[DFT-r2SCAN] Al₂ZnPd₂Mg [P3̄m1, #164]: avg. Bader charge (Mg) = 1.61 e, avg. Bader charge (Pd) = -2.05 e, avg. Bader charge (Zn) = -0.46 e, avg. Bader charge (Al) = 1.47 e
[DFT-r2SCAN] BaNi2As4 [Fddd]: avg. Bader charge (Ba) = 1.39 e, avg. Bader charge (Ni) = 0.00 e, avg. Bader charge (As) = -0.35 e
[r2SCAN+rVV10] TiBa₃S₅ [I4/mcm, #140]: avg. Bader charge (Ba) = 1.49 e, avg. Bader charge (Ti) = 1.77 e, avg. Bader charge (S) = -1.25 e
[r2SCAN+U] UNiPbO₆ [P312, #149]: avg. Bader charge (Pb) = 2.21 e, avg. Bader charge (Ni) = 1.35 e, avg. Bader charge (U) = 3.01 e, avg. Bader charge (O) = -1.10 e
[r2SCAN+rVV10] Ga₂BaI₈ [C2/m, #12]: avg. Bader charge (Ba) = 1.55 e, avg. Bader charge (Ga) = 1.06 e, avg. Bader charge (I) = -0.46 e
[DFT-r2SCAN] ZrCu2Zn [F-43m]: avg. Bader charge (Zr) = 1.47 e, avg. Bader charge (Cu) = -0.52 e, avg. Bader charge (Zn) = -0.43 e
[DFT-r2SCAN] Al₃RhLa₃Ge₂ [P6̄2m, #189]: avg. Bader charge (La) = 1.37 e, avg. Bader charge (Rh) = -2.60 e, avg. Bader charge (Al) = 0.64 e, avg. Bader charge (Ge) = -1.72 e
[DFT-r2SCAN] AcAg2O4 [C2/c]: avg. Bader charge (Ag) = 1.02 e, avg. Bader charge (Ac) = 2.33 e, avg. Bader charge (O) = -1.09 e
[r2SCAN+rVV10] RbKNaBi [P63mc]: avg. Bader charge (Rb) = 0.66 e, avg. Bader charge (K) = 0.71 e, avg. Bader charge (Na) = 0.74 e, avg. Bader charge (Bi) = -2.11 e
[DFT-r2SCAN] double perovskite IrYSr₂O₆ [P2₁/c, #14]: avg. Bader charge (Sr) = 1.62 e, avg. Bader charge (Y) = 2.17 e, avg. Bader charge (Ir) = 2.06 e, avg. Bader charge (O) = -1.25 e
[r2SCAN+rVV10] ZnLa₆Sb₂ [P6̄2m, #189]: avg. Bader charge (La) = 0.90 e, avg. Bader charge (Zn) = -1.69 e, avg. Bader charge (Sb) = -1.84 e
[DFT-r2SCAN] Ca2PdSi2 [C2/m]: avg. Bader charge (Ca) = 1.36 e, avg. Bader charge (Pd) = -1.01 e, avg. Bader charge (Si) = -0.85 e
[DFT-r2SCAN] Sr2AmO4 [Pbam]: avg. Bader charge (Sr) = 1.57 e, avg. Bader charge (Am) = 2.26 e, avg. Bader charge (O) = -1.35 e
[r2SCAN+rVV10] Fr₂PoBr₆ [Fm3̄m, #225]: avg. Bader charge (Fr) = 0.87 e, avg. Bader charge (Po) = 1.64 e, avg. Bader charge (Br) = -0.56 e
[DFT-r2SCAN] Pt₆NiLa₂Ge [C2/m, #12]: avg. Bader charge (La) = 1.77 e, avg. Bader charge (Ni) = 0.14 e, avg. Bader charge (Pt) = -0.71 e, avg. Bader charge (Ge) = 0.57 e
[DFT-r2SCAN] PdNiSrAs₂ [I4̄m2, #119]: avg. Bader charge (Sr) = 1.41 e, avg. Bader charge (Ni) = 0.02 e, avg. Bader charge (Pd) = -0.39 e, avg. Bader charge (As) = -0.52 e
[r2SCAN+rVV10] PuIBr [C2/m, #12]: avg. Bader charge (Pu) = 1.41 e, avg. Bader charge (I) = -0.67 e, avg. Bader charge (Br) = -0.74 e
[DFT-r2SCAN] InCuNiHf [F4̄3m, #216]: avg. Bader charge (Hf) = 1.50 e, avg. Bader charge (Ni) = -0.90 e, avg. Bader charge (Cu) = -0.59 e, avg. Bader charge (In) = -0.01 e
[DFT-r2SCAN] Al₉PdSr [P6₃/mmc, #194]: avg. Bader charge (Sr) = 1.33 e, avg. Bader charge (Pd) = -4.07 e, avg. Bader charge (Al) = 0.30 e
[DFT-r2SCAN] CuLaSbO [P4/nmm, #129]: avg. Bader charge (La) = 1.98 e, avg. Bader charge (Cu) = 0.04 e, avg. Bader charge (Sb) = -0.67 e, avg. Bader charge (O) = -1.35 e
[DFT-r2SCAN] AuPd₃Ca₂Si₄ [P4̄m2, #115]: avg. Bader charge (Ca) = 1.43 e, avg. Bader charge (Pd) = -0.77 e, avg. Bader charge (Au) = -1.04 e, avg. Bader charge (Si) = 0.12 e
[DFT-r2SCAN] Pd₂ZrSrSb₂ [P3̄m1, #164]: avg. Bader charge (Sr) = 1.41 e, avg. Bader charge (Zr) = 1.68 e, avg. Bader charge (Pd) = -0.83 e, avg. Bader charge (Sb) = -0.72 e
[DFT-r2SCAN] ScNbNi2Sn2 [R3m]: avg. Bader charge (Sc) = 1.54 e, avg. Bader charge (Nb) = 1.16 e, avg. Bader charge (Ni) = -1.06 e, avg. Bader charge (Sn) = -0.29 e
[DFT-r2SCAN] GaAuCu₂ [I4̄m2, #119]: avg. Bader charge (Cu) = 0.13 e, avg. Bader charge (Au) = -0.75 e, avg. Bader charge (Ga) = 0.48 e